Simulation summary

compound  system  functional  remark  E_rem, lowest value among the sites found, any ligands sourced from the surface [eV]
Cl-covered InP(110) at a coverage of 12.2 Cl atoms/nm², starting from the clean surface  removal of one surface atom as PCl3(g), A = 1.47 nm² per surface cell  r²SCAN+rVV10  not checked against measurements; a rebuilt layer, which a real surface needn't reach; an upper bound  2.18